Simulation summary

[r²SCAN+rVV10] bare Mo(110), reaction MoO2Cl2 → MoOCl2* + O* at a full inhibitor layer of CF3C2H4SH (bound by CF3C2H4SH → C3H4SF3* + ½ H2; 5.9 per nm²), less one molecule per cell,, 1.54 nm² cell (remark: the inhibitors move aside, over an unknown barrier; the reference layer relaxed to a lower form): shorter of the two Mo-O distances involved in the reaction at the transition state = 2.02 Å, longer reacting Mo-O distance at the transition state = 3.46 Å
[r²SCAN+rVV10] bare ruthenium(0001), reaction HfCp2Me2 → C12H15Hf* + H* (by C-H scission; HfCp2Me2 = bis(cyclopentadienyl)dimethylhafnium) at a full inhibitor layer of (dimethylamino)trimethylsilane (bound by SiMe3(NMe2) → SiC5H14N* + ½ H2; 1.9 per nm²), less one molecule per cell,, A = 1.57 nm² per cell (remark: not checked against measurements; no path to this product was searched; the inhibitors move aside, over an unknown barrier): reaction energy to the adsorbed products, relative to the separated reactants = -2.60 eV
[rev-vdW-DF2//r²SCAN+rVV10] amorphous HfO₂ with 6.7 OH/nm², reaction OH* + OctSH → C8H17S* + H2O (OctSH = 1-octanethiol), A = 2.39 nm² per cell (remark: not checked against measurements; one patch of a glass that a learned potential made): reaction energy to the adsorbed products, relative to the separated reactants = -0.90 eV, overall energy change of reaction from isolated reactants to isolated products = -0.06 eV, energy of the separated products relative to the separated reactants, with surface annealing = -0.29 eV, product desorption energy = 0.84 eV
[transition-state theory on HSE06-D3(BJ)//r²SCAN+rVV10] methylated amorphous SiO2 (a model of SiOCH), with 2.8 Si-CH3 and 1.4 OH per nm², carrying the product of O-H* + MoCp2H2 → O-MoH2(C5H5)* + CpH, reaction MoH2(C5H5)* + H2 → MoH3(C5H5)* + H* (with that H on an atom that held the fragment), 1.45 nm² surface unit cell, gas-phase pressure of 10 Pa (remark: not checked against measurements; one patch of a glass that a learned potential made; the product can fall back, so it assumes a further step that takes 1 s; the slab may have a lower form; with estimated vibrations): base-10 logarithm of the per-site net rate in s⁻¹ at 150 °C, assuming no competing reactions = -23.9, base-10 logarithm of the per-site net rate in s⁻¹ at 250 °C, assuming no competing reactions = -21.5, base-10 logarithm of the per-site net rate in s⁻¹ at 350 °C, assuming no competing reactions = -19.9, base-10 logarithm of the per-site net rate in s⁻¹ at 450 °C, assuming no competing reactions = -18.7
[rev-vdW-DF2//r²SCAN+rVV10] clean (100)-oriented TiN surface, bis(1-dimethylamino-2-propoxo)copper adsorbed on a full inhibitor layer of aniline (bound by aniline → C6H6N* + ½ H2; 4.5 per nm²), A = 1.78 nm² per cell (remark: not checked against measurements; its electronic state is in doubt): non-dissociative adsorption energy (negative if bound) = -0.65 eV
[transition-state theory on rev-vdW-DF2//r²SCAN+rVV10] amorphous Al₂O₃ with 7.2 OH/nm², Mo(CO)6 adsorbed on a full inhibitor layer of trimethoxy(phenyl)silane (bound by SiPh(OMe)3 + H* → SiC8H11O2* + CH4O; 1.8 per nm²), A = 1.11 nm² per cell (remark: not checked against measurements; one patch of a glass that a learned potential made; the slab has a lower form; with estimated vibrations): base-10 logarithm of the rate constant for desorption of the intact molecule in s⁻¹ at 150 °C = 12.5
[rev-vdW-DF2//r²SCAN+rVV10] bare tungsten(110), reaction [C6H6N]* + WOCl4 → Cl* + [C6H6N]WOCl3* at a full inhibitor layer of aniline (bound by aniline → C6H6N* + ½ H2; 2.7 per nm²), A = 1.48 nm² per cell (remark: not checked against measurements): reaction energy to the adsorbed products, relative to the separated reactants = -1.25 eV
[transition-state theory on rev-vdW-DF2//r²SCAN+rVV10] bare copper(111), reaction HfCp2Me2 → HfC11H13* + CH3* (HfCp2Me2 = bis(cyclopentadienyl)dimethylhafnium) at a full inhibitor layer of pyridine (bound by pyridine → C5H4N* + ½ H2; 4.7 per nm²), less one molecule per cell,, 1.48 nm² surface unit cell, gas-phase pressure of 10 Pa (remark: not checked against measurements; a surface atom is drawn up, over an unknown barrier; from a constrained structure, not a true saddle; with estimated vibrations): common logarithm of the forward reaction rate coefficient (per second, from the adsorbed state) at 250 °C = -24.5
[optB88-vdW//r²SCAN+rVV10] pristine tetragonal W₂N(001) adopting the β-Mo₂N structure, reaction Ru(EtCp)2 → C14H17Ru* + H* (by C-H scission, on the surface's metal atoms; Ru(EtCp)2 = bis(ethylcyclopentadienyl)ruthenium) at a full inhibitor layer of (dimethylamino)trimethylsilane (bound by SiMe3(NMe2) → SiC5H14N* + ½ H2; 2.0 per nm²), less one molecule per cell,, A = 1.46 nm² per cell (remark: not checked against measurements; its electronic state is in doubt; the slab has a lower form): reaction energy to the adsorbed products, relative to the separated reactants = -1.69 eV
[transition-state theory on optB88-vdW//r²SCAN+rVV10] Si(100)-(2×1), with one Cl on each dimer atom, reaction MoOCl4 → MoOCl4 (which only trades Cl with the surface, and is left with no bond to it), 1.18 nm² cell, gas at 10 Pa (remark: r2SCAN+rVV10 missed its lab check on sticking probabilities; a product has no bond to the surface, and might desorb; the saddle covers only part of the step): log10 of the rate constant of the reverse reaction in s⁻¹ at 250 °C = 4.1
[rev-vdW-DF2//r²SCAN+rVV10] a-MoO₃ with 4.1 OH/nm² (Mo native oxide model), reaction [C2H5O]* + HfCl4 → Cl* + [C2H5O]HfCl3 at a full inhibitor layer of ethanol (bound by EtOH + OH* → C2H5O* + H2O; 3.4 per nm²), A = 1.46 nm² per cell (remark: not checked against measurements; from a constrained structure, not a true saddle; one patch of a glass that a learned potential made): transition-state energy referenced to the reactants at infinite separation = -0.44 eV, barrier height measured from the adsorbed state = 0.99 eV
[transition-state theory on optB88-vdW//r²SCAN+rVV10] uncovered cubic TaN(100) in a distorted form, reaction C4H12NSi* → CH3* + C3H9NSi* at a full inhibitor layer of bis(dimethylamino)dimethylsilane (bound by SiMe2(NMe2)2 → SiC4H12N* + C2H6N*; 1.3 per nm²), A = 1.54 nm² per cell (remark: r2SCAN+rVV10 missed its lab check on layers' densities and losses; a structure isn't fully relaxed; its electronic state is in doubt; the ideal slab's distortion is peculiar to this cell; with estimated vibrations): Arrhenius E_a,fwd at 250 °C = 1.51 eV, log10 of the forward rate constant in s⁻¹ at 250 °C = -1.7, log10(r_fwd / s⁻¹) per site at 250 °C, reverse reaction neglected = -1.7
[transition-state theory on rev-vdW-DF2//r²SCAN+rVV10 (no better than guessing on published processes)] bare Cu(111) versus α-cristobalite SiO2(101) with 4.9 single silanols per nm², initial uptake of methoxo(methyl)bis(methylcyclopentadienyl)hafnium with no inhibitor, under 10 Pa of precursor (remark: this method missed its lab check on sticking probabilities; first steps on ideal surfaces, not a film's selectivity; the limits are for a further step that takes 1 s or no time; this approach missed its lab check on selectivity; uptake on Cu(111) may be too high): lower limit of log10 of the uptake rate on Cu(111) over that on hydroxylated cristobalite (150 °C) = -10.2, lower limit of log10 of the uptake rate on Cu(111) over that on hydroxylated cristobalite (250 °C) = -8.0, lower limit of log10 of the uptake rate on Cu(111) over that on hydroxylated cristobalite (350 °C) = -6.5, upper limit of log10 of the uptake rate on Cu(111) over that on hydroxylated cristobalite (150 °C) = -1.9, upper limit of log10 of the uptake rate on Cu(111) over that on hydroxylated cristobalite (250 °C) = -1.3, upper limit of log10 of the uptake rate on Cu(111) over that on hydroxylated cristobalite (350 °C) = -0.8
[transition-state theory on optB88-vdW//r²SCAN+rVV10] bare rhodium(111), MoO2Cl2 adsorbed, A = 0.99 nm² per cell (remark: not checked against measurements; its electronic state is in doubt; r2SCAN+rVV10's magnetism here may be an artefact): activation energy of non-dissociative desorption at 250 °C (Arrhenius) = 1.70 eV, base-10 logarithm of the rate constant for desorption of the intact molecule in s⁻¹ at 150 °C = -3.0, base-10 logarithm of the rate constant for desorption of the intact molecule in s⁻¹ at 250 °C = 0.9, base-10 logarithm of the rate constant for desorption of the intact molecule in s⁻¹ at 350 °C = 3.5, base-10 logarithm of the rate constant for desorption of the intact molecule in s⁻¹ at 450 °C = 5.4
[transition-state theory on optB88-vdW//r²SCAN+rVV10] a-Si₃N₄ (F: 4.3 nm⁻², NH: 4.3 nm⁻²), reaction N-H* + Ru(PhEt)(Et-chd) → N-Ru(PhEt)(Et-chd·H)* (Ru(PhEt)(Et-chd) = (1-ethyl-1,4-cyclohexadiene)(ethylbenzene)ruthenium), 1.16 nm² surface unit cell, gas-phase pressure of 10 Pa (remark: r2SCAN+rVV10 missed its lab check on sticking probabilities; a lower path may exist; crowded by its periodic images; its edge-sharing tetrahedra may be unusually reactive; one patch of a glass that a learned potential made; the saddle may be that of another motion; the slab has a lower form; with estimated vibrations): common logarithm of the forward reaction rate coefficient (per second, from the adsorbed state) at 250 °C = -2.5
[r²SCAN+rVV10] OH-terminated disordered RuO₂ layer on Ru(0001) at 3.8 OH/nm², modelling native ruthenium oxide, tetrakis(dimethylamido)titanium adsorbed, A = 1.57 nm² per cell (remark: includes a change of the surface's moments; includes a rearrangement of the surface; one patch of a glass that a learned potential made): adsorption-induced change in cell dipole moment, positive with the positive end outward = 1.13 e Å, ΔΦ = -1.29 eV, shift in the adsorption energy due to zero-point vibrations = 0.20 eV, entropy of adsorption in the harmonic approximation at 250 °C and 1 bar = -296 J/(mol K)
[optB88-vdW//r²SCAN+rVV10] model native oxide of Cu: Cu₂O(100), bridging OH coverage 5.6 per nm², reaction butanal → butanal* (bound by its C and its O, with one of the surface's OH pulled off it and onto the C), A = 1.43 nm² per cell (remark: not checked against measurements): reaction energy to the adsorbed products, relative to the separated reactants = -0.82 eV